Calculated properties

Calculations on SiI₃CH₂CHCH₂/δ-Ni₂Si(100) (Ni-terminated, axes b < a < c) with rev-vdW-DF2 (remark: some starts fell apart, so it may be short-lived) yield a ΔZPE of adsorption of 0.01 eV, a net Bader charge of the adsorbate of -0.07 e, a ΔΦ (after minus before adsorption) at one adsorbate per 1.05 nm² of -0.74 eV and a largest harmonic frequency of the adsorbed species of 3086 1/cm. Calculations on the gas-phase dissociative ionization e⁻ + GeOBr → GeBr⁺ + O + 2 e⁻ with B2GP-PLYP-D3(BJ)//ωB97X-D3(BJ) (remark: not checked against measurements) yield a thermochemical threshold at 0 K of 11.19 eV. With ωB97M-V/SMD//B3LYP-D4 with 12 explicit outer waters, we obtain for aqueous [Cu(NH3)(H2O)4]²⁺ (square pyramidal, doublet) a total outer-water charge (IAO) of 0.59 e. With rev-vdW-DF2, we obtain for the Al(CH₃)₂* + TiBr₄* ⟶ Al(CH₃)₂Br* + TiBr₃* step at the Al-terminated γ-TiAl (110) slab (remark: this method puts whole depositions too far uphill) a ΔE_rxn (species adsorbed separately) of -0.04 eV. Calculations on the removal of one surface atom as TiF4(g) on initially bare rutile TiO2(110), after replacing 2.6 O per nm² by 2 F each (1.15 nm² cell) with HSE06//r²SCAN+rVV10 (remark: not checked against measurements; an upper bound; sensitive to the slab's thickness) yield a removal energy of the most easily removed site found, with surface species providing any ligands of 3.93 eV. With transition-state theory on rev-vdW-DF2//r²SCAN+rVV10, we obtain for HfCl4 adsorbed on a full inhibitor layer of (dimethylamino)trimethylsilane (bound by SiMe3(NMe2) + H* → SiC3H9* + C2H7N; 2.5 per nm²), less one molecule per cell, on amorphous Si₂N₂O (1.7 NH₂/nm², 3.4 OH/nm², 3.4 NH/nm²) (1.18 nm² slab cell, gas phase at 10 Pa) (remark: not checked against measurements; one patch of a glass that a learned potential made; the slab has a lower form; with estimated vibrations) a log10(equilibrium coverage) of the molecularly adsorbed species at 250 °C, as a fraction of sites and with reactions neglected of -6.8. With ωB97M-V/SMD//B3LYP-D4, we obtain for the fourth transition state in the aqueous cleavage of the Si-N bond of Si(NH2)(OH)2-N(SiH3)2 (a cluster model of silicon nitride) by acid hydrolysis with H3O⁺ (3 further explicit waters, etchant at 1 mol/L, associative path; at this point: Si-N breaks) a bond order (Wiberg) of the Si–N linkage to the departing fragment of 0.22, a q_IAO(central Si) of 1.87 e and a q_IAO(leaving N) of -1.13 e. With ωB97M-V//r²SCAN+rVV10 with a CCSD(T) cluster correction, we obtain for the etch step (*O)3SiF + HF(g) + H2O(g) → (*O)2SiF2 + *OH + H2O(g) (HF breaking the Si-O back bond, with H2O as the proton's relay) on α-quartz SiO2(10-10) with 7.6 vicinal silanols per nm² (surface area of 1.31 nm² per cell) (remark: not checked against measurements; a better way to the gas may need less; the reference surface relaxed to a lower form) an energy change on desorption of the gaseous product of 0.46 eV.